formula & system & functional & remark & minimum energy thermochemically required for the reaction at 0 K [eV] \\
\hline
gas-phase negative ion formation via e⁻ + ZnFI → ZnI⁻ + F & - & CCSD(T)//ωB97X-D3(BJ) & not checked against measurements & 2.88 \\
gas-phase ion-pair formation e⁻ + In(NHMe) → In⁺ + NHMe⁻ + e⁻ & - & PBE0-D3(BJ)//ωB97X-D3(BJ) & not checked against measurements & 8.14 \\
dissociative electron ionisation of an isolated NbH molecule into Nb⁺, neutral H and 2 outgoing electrons & - & CCSD(T)//ωB97X-D3(BJ) & not checked against measurements; an atom's spin-orbit lowering may be too small & 9.45 \\
gas-phase DEA reaction SnH$_{2}$I + e⁻ → SnH$_{2}$ + I⁻ & - & CCSD(T)//ωB97X-D3(BJ) & not checked against measurements & -1.31 \\
gas-phase ion-pair formation e⁻ + GaMe(SMe) → Ga(SMe)⁺ + CH3⁻ + e⁻ & - & PBE0-D3(BJ)//ωB97X-D3(BJ) & not checked against measurements & 9.50 \\
the gas-phase dissociative ionization e⁻ + RhCp(C2H4)(CO) → Rh(C2H4)(CO) + Cp⁺ + 2 e⁻ & - & B2GP-PLYP-D3(BJ)//ωB97X-D3(BJ) & not checked against measurements & 12.16 \\
the gas-phase dissociative electron attachment e⁻ + Ir(hfac)(C2H4)2 → Ir(hfac)(C2H4)⁻ + C2H4 & hfac: hexafluoroacetylacetonato & ωB97M-V//ωB97X-D3(BJ) & not checked against measurements & 0.39 \\
gas-phase DEA reaction WCl$_{4}$Br + e⁻ → WCl$_{4}$ + Br⁻ & - & B2GP-PLYP-D3(BJ)//ωB97X-D3(BJ) & not checked against measurements & -0.91 \\
SiH$_{3}$⁺ + SnH + 2e⁻ fragmentation channel of gas-phase SnH(SiH$_{3}$) under electron impact & - & r2SCAN-D4//ωB97X-D3(BJ) & not checked against measurements & 10.39 \\
gas-phase dissociative electron attachment e⁻ + As(OEt) → As + OEt⁻ & - & CCSD(T)//ωB97X-D3(BJ) & not checked against measurements & 1.00 \\
the gas-phase dissociative electron attachment e⁻ + AlCl2(NCO) → AlCl(NCO)⁻ + Cl & - & PBE0-D3(BJ)//ωB97X-D3(BJ) & not checked against measurements & 2.65 \\
gas-phase dissociative electron attachment e⁻ + EtC≡CEt → CH3CH2CC⁻ + C2H5 & parent molecule: 3-hexyne & B2GP-PLYP-D3(BJ)//ωB97X-D3(BJ) & not checked against measurements & 2.51 \\
gas-phase dissociative ionization e⁻ + Ir(MeCp)(chd) → Ir(chd) + MeCp⁺ + 2 e⁻ & chd: 1,3-cyclohexadiene & B2GP-PLYP-D3(BJ)//ωB97X-D3(BJ) & not checked against measurements; a ground state's spin is unsure & 13.60 \\
gas-phase DI process e⁻ + FeI$_{2}$(CO) → 2e⁻ + FeI$_{2}$⁺ + CO & - & r2SCAN-D4//ωB97X-D3(BJ) & not checked against measurements; a ground state's spin is unsure & 9.51 \\
gas-phase dissociative ionization e⁻ + Ru(allyl)I → RuI⁺ + allyl + 2 e⁻ & - & r2SCAN-D4//ωB97X-D3(BJ) & not checked against measurements & 10.87 \\
gas-phase dissociative electron attachment e⁻ + HfCp(OH)2 → HfCp(OH) + OH⁻ & - & PBE0-D3(BJ)//ωB97X-D3(BJ) & not checked against measurements & 3.87 \\
the gas-phase ion-pair formation e⁻ + ZnCl(OEt) → ZnCl⁻ + OEt⁺ (rearranged) + e⁻ & - & r2SCAN-D4//ωB97X-D3(BJ) & not checked against measurements & 7.71 \\
gas-phase ion-pair formation e⁻ + SiH2(SMe) → SiH2⁺ + SMe⁻ + e⁻ & - & r2SCAN-D4//ωB97X-D3(BJ) & not checked against measurements & 10.18 \\
gas-phase ion-pair formation e⁻ + SnMe3(SiCl3) → SnMe2(SiCl3)⁺ + CH3⁻ + e⁻ & - & r2SCAN-D4//ωB97X-D3(BJ) & not checked against measurements & 9.61 \\
gas-phase ion-pair formation e⁻ + tfac → CH3C(O)CHCCF3⁺ (as loosely held pieces) + O⁻ + e⁻ & parent molecule: the neutral radical of the trifluoroacetylacetonato ligand & B2GP-PLYP-D3(BJ)//ωB97X-D3(BJ) & not checked against measurements & 11.33 \\
gas-phase dissociative electron attachment e⁻ + TiCpF3 → TiCpF2⁻ + F & - & r2SCAN-D4//ωB97X-D3(BJ) & not checked against measurements; a ground state's spin is unsure & 5.08 \\
neutral loss of OH on electron ionization of gaseous W(OH)3 (products: W(OH)2⁺ + OH + 2 e⁻) & - & B2GP-PLYP-D3(BJ)//ωB97X-D3(BJ) & not checked against measurements; a ground state's spin is unsure & 11.22 \\
ionizing collision of an electron with a free H$_{2}$NCH$_{2}$CH$_{2}$NH$_{2}$ molecule producing NH$_{2}$CHCH$_{2}$NH$_{2}$ + H⁺ + 2e & parent molecule: ethylenediamine & B2GP-PLYP-D3(BJ)//ωB97X-D3(BJ) & this method's mean absolute error is over its lab check's limit & 17.32 \\
gas-phase negative ion formation via e⁻ + SeCl(SH) → Se(SH)⁻ + Cl & - & B2GP-PLYP-D3(BJ)//ωB97X-D3(BJ) & not checked against measurements & 0.42 \\